With LAK on r2SCAN geometries, we obtain for an O atom (neighbours Ga at 1.81 Å (which has 4 O), Ga at 1.85 Å (3 O), Zn at 1.99 Å (4 O); 3.6 Å from the defect) at an O vacancy holding one H (charge 0; as H on metal; the missing O was bonded to 2 Ga and 1 Zn; nearest metals Ga at 1.7 Å, Ga at 1.9 Å, Zn at 2.0 Å, Zn at 3.1 Å and Ga at 3.3 Å) in amorphous gallium zinc oxide with an atomic Ga:Zn ratio of 2:1 (remark: a learned potential made the glass; it may ionize in a larger cell; this form is never the stable one in HSE06) a l = 0 component of the spin population in the atom's PAW augmentation sphere of 0.011 electrons and a p-electron spin moment of the atom within its PAW sphere of 0.043 electrons.
With HSE06 on r2SCAN geometries, we obtain for a Zn atom (neighbours O at 1.89, 1.91, 1.91 and 2.47 Å; nearest metal Ga at 2.92 Å; 4.52 Å from the defect) at an O vacancy holding one H (charge 0; as H on metal; the missing O was bonded to 3 In and 1 Zn; nearest metals Zn at 1.8 Å, In at 2.2 Å, In at 2.4 Å, In at 2.6 Å and Zn at 3.0 Å) in amorphous InGaZnO4 (remark: a learned potential made the glass; it may ionize in a larger cell; this form is never the stable one in HSE06) a l = 0 component of the spin population in the atom's PAW augmentation sphere of 0.004 electrons, a p-electron spin moment of the atom within its PAW sphere of 0.010 electrons and a local d spin magnetization in the PAW sphere of 0.009 electrons.
With r²SCAN, we obtain for an In atom (neighbours O at 2.04, 2.11, 2.12, 2.14 and 2.28 Å; nearest metal Zn at 3.04 Å; 2.24 Å from the defect) at an O vacancy with one H 2.7 Å away (charge 0; as H on metal; the missing O was bonded to 2 In and 1 Zn; the metals nearest to the vacant site are In at 1.7 Å, Zn at 2.1 Å, In at 2.2 Å, In at 3.1 Å and Zn at 3.7 Å) in amorphous indium zinc oxide with an atomic In:Zn ratio of 1:1 (remark: a learned potential made the glass; this form is never the stable one in HSE06) a l = 0 component of the spin population in the atom's PAW augmentation sphere of 0.000 electrons, a p-electron spin moment of the atom within its PAW sphere of 0.001 electrons and a local d spin magnetization in the PAW sphere of 0.005 electrons.
Calculations on an O atom (neighbours Ga at 1.84 Å (which has 4 O), Zn at 1.98 Å (4 O), Zn at 2.02 Å (3 O), Zn at 2.08 Å (5 O); 3.36 Å from the defect) at an O vacancy holding one H (charge 0; as H on metal; the missing O was bonded to 1 Ga and 3 Zn; nearest metals Zn at 1.8 Å, Ga at 1.9 Å, Zn at 1.9 Å, Zn at 2.0 Å and Zn at 3.7 Å) in amorphous gallium zinc oxide with an atomic Ga:Zn ratio of 1:1 with r²SCAN (remark: a learned potential made the glass; it may ionize in a larger cell; this form is never the stable one in HSE06) yield a l = 0 component of the spin population in the atom's PAW augmentation sphere of 0.006 electrons and a p-electron spin moment of the atom within its PAW sphere of 0.036 electrons.
Calculations on an In atom (neighbours O at 2.13, 2.16, 2.21, 2.22, 2.25 and 2.29 Å; nearest metal Zn at 3.09 Å; 4.9 Å from the defect) at an O vacancy with one H 2.3 Å away (charge 0; as H on metal; the missing O was bonded to 3 In; the metals nearest to the vacant site are In at 1.9 Å, In at 2.1 Å, In at 2.2 Å, In at 2.9 Å and In at 3.3 Å) in amorphous indium zinc oxide with an atomic In:Zn ratio of 5:1 with LAK on r2SCAN geometries (remark: a learned potential made the glass; it may ionize in a larger cell; this form is never the stable one in HSE06) yield a l = 0 component of the spin population in the atom's PAW augmentation sphere of 0.003 electrons, a p-electron spin moment of the atom within its PAW sphere of 0.002 electrons and a local d spin magnetization in the PAW sphere of 0.001 electrons.
With r²SCAN, we obtain for an O atom (neighbours In at 2.16 Å (which has 4 O), In at 2.31 Å (6 O), In at 2.33 Å (5 O), In at 2.59 Å (5 O), In at 2.62 Å (5 O); 2.99 Å from the defect) at an O vacancy (charge +1; the missing O was bonded to 3 In; nearest metals In at 2.2 Å, In at 2.3 Å, In at 2.8 Å, Zn at 3.6 Å and In at 3.7 Å) in a-InGaZnO (In:Ga:Zn = 10:1:1) (remark: a learned potential made the glass; it may ionize in a larger cell; this form is never the stable one in HSE06) a l = 0 component of the spin population in the atom's PAW augmentation sphere of 0.009 electrons and a p-electron spin moment of the atom within its PAW sphere of 0.078 electrons.
Calculations on an In atom (neighbours O at 2.06, 2.06, 2.19 and 2.20 Å; nearest metal Zn at 2.73 Å; 1.78 Å from the defect) with the most spin in its sphere at an O vacancy with one H 2.6 Å away (charge 0; as H on metal; the missing O was bonded to 3 In and 1 Zn; the metals nearest to the vacant site are In at 1.8 Å, Zn at 1.9 Å, In at 2.2 Å, In at 2.7 Å and In at 3.4 Å) in amorphous indium zinc oxide with an atomic In:Zn ratio of 2:1 with LAK on r2SCAN geometries (remark: a learned potential made the glass; the structure isn't a minimum in HSE06; it may ionize in a larger cell; this form is never the stable one in HSE06) yield a l = 0 component of the spin population in the atom's PAW augmentation sphere of 0.063 electrons, a p-electron spin moment of the atom within its PAW sphere of 0.094 electrons and a local d spin magnetization in the PAW sphere of 0.011 electrons.
With r²SCAN, we obtain for an In atom (neighbours O at 2.08, 2.10, 2.15, 2.20, 2.36 and 2.54 Å; nearest metal Ga at 3.06 Å; 4.1 Å from the defect) at an O vacancy holding one H (charge 0; as H on metal; the missing O was bonded to 1 In, 1 Ga and 1 Zn; nearest metals Zn at 1.7 Å, Ga at 2.0 Å, In at 2.6 Å, Ga at 3.1 Å and Ga at 3.3 Å) in amorphous In-Ga-Zn oxide (In:Ga:Zn = 1:2:1) (remark: a learned potential made the glass; it may ionize in a larger cell; this form is never the stable one in HSE06) a l = 0 component of the spin population in the atom's PAW augmentation sphere of 0.003 electrons, a p-electron spin moment of the atom within its PAW sphere of 0.000 electrons and a local d spin magnetization in the PAW sphere of 0.000 electrons.
Calculations on a Ga atom (neighbours O at 1.86, 1.90, 1.99 and 2.11 Å; nearest metal Ga at 2.92 Å; 1.92 Å from the defect) with the most spin in its sphere at an O vacancy with one H 3.1 Å away (charge 0; as H on metal; the missing O was bonded to 1 In and 2 Ga; the metals nearest to the vacant site are Ga at 1.9 Å, Ga at 2.2 Å, In at 2.2 Å, Ga at 2.6 Å and Ga at 3.5 Å) in amorphous indium gallium oxide with an atomic In:Ga ratio of 1:1 with r²SCAN (remark: a learned potential made the glass; it may ionize in a larger cell; this form is never the stable one in HSE06) yield a l = 0 component of the spin population in the atom's PAW augmentation sphere of 0.097 electrons, a p-electron spin moment of the atom within its PAW sphere of 0.088 electrons and a local d spin magnetization in the PAW sphere of 0.004 electrons.
Calculations on an O atom (neighbours Zn at 1.91 Å (which has 3 O), Zn at 1.94 Å (4 O), Zn at 2.01 Å (4 O), Zn at 2.14 Å (4 O); 3.49 Å from the defect) at an O vacancy holding one H (charge 0; as H on metal; the missing O was bonded to 2 In and 2 Zn; nearest metals In at 2.0 Å, Zn at 2.1 Å, In at 2.2 Å, Zn at 2.2 Å and Zn at 3.5 Å) in a-InGaZnO (In:Ga:Zn = 1:1:2) with HSE06 on r2SCAN geometries (remark: a learned potential made the glass; this form is never the stable one in HSE06) yield a l = 0 component of the spin population in the atom's PAW augmentation sphere of 0.003 electrons and a p-electron spin moment of the atom within its PAW sphere of 0.032 electrons.
Calculations on an In atom (neighbours O at 2.11, 2.12, 2.13, 2.15 and 2.25 Å; nearest metal Zn at 2.99 Å; 2.02 Å from the defect) at an O vacancy with one H 2.4 Å away (charge 0; as H on metal; the missing O was bonded to 2 In and 2 Zn; the metals nearest to the vacant site are In at 1.8 Å, In at 2.0 Å, In at 2.5 Å, Zn at 2.5 Å and Zn at 2.8 Å) in a-InGaZnO (In:Ga:Zn = 5:1:6) with HSE06 on r2SCAN geometries (remark: a learned potential made the glass; it may ionize in a larger cell; this form is never the stable one in HSE06) yield a l = 0 component of the spin population in the atom's PAW augmentation sphere of 0.031 electrons, a p-electron spin moment of the atom within its PAW sphere of 0.031 electrons and a local d spin magnetization in the PAW sphere of 0.012 electrons.
With r²SCAN, we obtain for an H atom (neighbours Zn at 1.65 Å (which has 2 O), Zn at 1.79 Å (3 O); nearest O at 2.67 and 2.68 Å) at an O vacancy holding one H (charge 0; as H on metal; the missing O was bonded to 1 Ga and 3 Zn; nearest metals Zn at 1.6 Å, Ga at 1.9 Å, Zn at 2.3 Å, Zn at 2.3 Å and Ga at 3.2 Å) in amorphous gallium zinc oxide with an atomic Ga:Zn ratio of 1:5 (remark: a learned potential made the glass; it may ionize in a larger cell; this form is never the stable one in HSE06) a l = 0 component of the spin population in the atom's PAW augmentation sphere of 0.052 electrons.
With LAK on r2SCAN geometries, we obtain for an H atom (neighbours Ga at 1.61 Å (which has 3 O), In at 2.08 Å (5 O); nearest O at 2.65 and 2.67 Å) at an O vacancy with one H 3.3 Å away (charge 0; as H on metal; the missing O was bonded to 2 In, 1 Ga and 1 Zn; the metals nearest to the vacant site are In at 1.9 Å, In at 2.0 Å, In at 2.6 Å, In at 2.8 Å and Ga at 3.4 Å) in a-InGaZnO (In:Ga:Zn = 2:3:1) (remark: a learned potential made the glass; this form is never the stable one in HSE06) a l = 0 component of the spin population in the atom's PAW augmentation sphere of 0.002 electrons.
Calculations on a Ga atom (neighbours O at 1.78, 1.83, 1.87 and 1.88 Å; nearest metal Ga at 2.98 Å; 7.32 Å from the defect) at an O vacancy holding one H (charge 0; as H on metal; the missing O was bonded to 3 Ga; nearest metals Ga at 1.9 Å, Ga at 1.9 Å, Ga at 2.5 Å, Ga at 3.3 Å and Ga at 3.5 Å) in amorphous indium gallium oxide with an atomic In:Ga ratio of 1:5 with LAK on r2SCAN geometries (remark: a learned potential made the glass; this form is never the stable one in HSE06) yield a l = 0 component of the spin population in the atom's PAW augmentation sphere of 0.003 electrons, a p-electron spin moment of the atom within its PAW sphere of 0.004 electrons and a local d spin magnetization in the PAW sphere of 0.001 electrons.
With r²SCAN, we obtain for an O atom (neighbours Ga at 1.86 Å (which has 4 O), Ga at 1.87 Å (3 O), Zn at 2.00 Å (4 O); 3.33 Å from the defect) at an O vacancy holding one H (charge 0; as H on metal; the missing O was bonded to 1 Ga and 2 Zn; nearest metals Zn at 1.7 Å, Ga at 1.8 Å, Zn at 2.1 Å, Zn at 3.1 Å and Zn at 3.2 Å) in a-InGaZnO (In:Ga:Zn = 1:1:4) (remark: a learned potential made the glass; it may ionize in a larger cell; this form is never the stable one in HSE06) a l = 0 component of the spin population in the atom's PAW augmentation sphere of 0.007 electrons and a p-electron spin moment of the atom within its PAW sphere of 0.059 electrons.
With HSE06 on r2SCAN geometries, we obtain for a Ga atom (neighbours O at 1.83, 1.85, 1.89 and 1.94 Å; nearest metal Ga at 3.13 Å; 4.45 Å from the defect) at an O vacancy (charge +1; the missing O was bonded to 2 Ga and 1 Zn; nearest metals Ga at 1.7 Å, Ga at 2.5 Å, Zn at 2.6 Å, Ga at 2.9 Å and Ga at 3.5 Å) in amorphous In-Ga-Zn oxide (In:Ga:Zn = 1:4:1) (remark: a learned potential made the glass; it may ionize in a larger cell; this form is never the stable one in HSE06) a l = 0 component of the spin population in the atom's PAW augmentation sphere of 0.008 electrons, a p-electron spin moment of the atom within its PAW sphere of 0.006 electrons and a local d spin magnetization in the PAW sphere of 0.001 electrons.
With LAK on r2SCAN geometries, we obtain for an O atom (neighbours Ga at 1.90 Å (which has 3 O), Ga at 1.92 Å (4 O), Ga at 1.95 Å (5 O); 6.61 Å from the defect) at an O vacancy (charge +1; the missing O was bonded to 4 Ga; nearest metals Ga at 1.8 Å, Ga at 2.0 Å, Ga at 2.2 Å, Ga at 2.4 Å and Ga at 3.0 Å) in amorphous gallium zinc oxide with an atomic Ga:Zn ratio of 5:1 (remark: a learned potential made the glass; this form is never the stable one in HSE06) a l = 0 component of the spin population in the atom's PAW augmentation sphere of 0.010 electrons and a p-electron spin moment of the atom within its PAW sphere of 0.062 electrons.
With HSE06 on r2SCAN geometries, we obtain for a Ga atom (neighbours O at 1.85, 1.86, 1.89 and 1.91 Å; nearest metal Ga at 3.07 Å; 6.69 Å from the defect) at an O vacancy holding one H (charge 0; as H on metal; the missing O was bonded to 1 In and 2 Ga; nearest metals Ga at 1.7 Å, Ga at 1.9 Å, Ga at 3.0 Å, Ga at 3.2 Å and In at 3.3 Å) in amorphous indium gallium oxide with an atomic In:Ga ratio of 1:2 (remark: a learned potential made the glass; it may ionize in a larger cell; this form is never the stable one in HSE06) a l = 0 component of the spin population in the atom's PAW augmentation sphere of 0.007 electrons, a p-electron spin moment of the atom within its PAW sphere of 0.005 electrons and a local d spin magnetization in the PAW sphere of 0.001 electrons.
With LAK on r2SCAN geometries, we obtain for an O atom (neighbours In at 2.10 Å (which has 4 O), Zn at 2.13 Å (5 O), In at 2.27 Å (6 O), In at 2.29 Å (4 O); 3.31 Å from the defect) at an O vacancy with one H 3.5 Å away (charge 0; as H on metal; the missing O was bonded to 2 In, 1 Ga and 1 Zn; the metals nearest to the vacant site are Zn at 1.9 Å, In at 1.9 Å, Zn at 2.7 Å, In at 2.7 Å and In at 3.5 Å) in a-InGaZnO (In:Ga:Zn = 4:1:1) (remark: a learned potential made the glass; it may ionize in a larger cell; this form is never the stable one in HSE06) a l = 0 component of the spin population in the atom's PAW augmentation sphere of 0.007 electrons and a p-electron spin moment of the atom within its PAW sphere of 0.053 electrons.